NaHf2N3 [P-3m1] by vdW-DF3-opt2 -> lowest zone-centre optic mode frequency (negative when imaginary) 68.45 cm⁻¹
SrNiTeO6 [P312], (0001) plane strained biaxially by +3.6% by DFT-r2SCAN -> strain energy 28.49 meV/atom, mean biaxial stress (tension positive) 9.293 GPa